DFT results

Compound & Symmetry & Theory & Result \\
\hline
BaSrZr2O6 & Fm-3m & PBEsol & density 5.793 g/cm³; mean distance to the nearest neighbour 2.254 Å; lattice constant a 8.326 Å; mean distance from the Zr site to its 6 nearest neighbours 2.082 Å \\
H2 Hg1 O4 Sn1 & Pmc2$_{1}$, no. 26 & r2SCAN & density 7.214 g/cm³; mean distance to the nearest neighbour 1.439 Å; lattice constant a 3.272 Å; lattice constant b 4.915 Å; lattice constant c 11.03 Å; mean distance from the Sn site to its 6 nearest neighbours 2.095 Å \\